{"formula": "a-SiO₂ with a surface OH coverage of 4.1 per nm²", "case": "reaction O-H* + RuO4 → O-RuO3(OH)* at a full inhibitor layer of pivalic acid (bound by tBuCOOH + OH* → C5H9O2* + H2O; 2.8 per nm²), 1.45 nm² cell, gas at 10 Pa", "xc": "transition-state theory on optB88-vdW//r²SCAN+rVV10", "remark": "not checked against measurements; one patch of a glass that a learned potential made; the slab has a lower form; with estimated vibrations", "log10(k/s⁻¹) from the adsorbed state at 250 °C": -1.8}